Crystal	Case	Method	Remark	Electron-impact ionization rate coefficient (Maxwellian electrons, kT = 2 eV) [m³/s]	Electron-impact ionization rate coefficient (Maxwellian electrons, kT = 3 eV) [m³/s]	Electron-impact ionization rate coefficient (Maxwellian electrons, kT = 5 eV) [m³/s]	Electron-impact ionization rate coefficient (Maxwellian electrons, kT = 10 eV) [m³/s]
gaseous SnCl2(SMe2)	name: dichloro(dimethyl sulfide)tin	binary-encounter-Bethe (BEB) theory on G0W0 levels//ωB97X-D3(BJ)	not checked against measurements	7.8e-16	5.9e-15	3.6e-14	1.7e-13